Calculated properties

Compound  Space group  Case  Method  Remark  Substitution energy E_sub [eV]
Mn4CrSe8  R-3m  Ge substituting for Mn (site 1 of 2), 1 in 8  DFT-LDA  doubtful: it includes the strain energy of another functional's geometry  0.55
CdGa4O7  No. 15  Si_Ga center (site 2 of 2), on 1 of 8 sublattice sites  HSE06 hybrid DFT  doubtful: it includes the strain energy of another functional's geometry  -1.08
GaSr3Zn3  No. 2  Hg_Zn center (next to 2 Zn), on 1 of 12 sublattice sites  DFT (PBEsol)  -  -0.73
Pt4S3Te5  P3m1  I substituting for Te (site 2 of 5), 1 in 20  SCAN+rVV10  -  0.85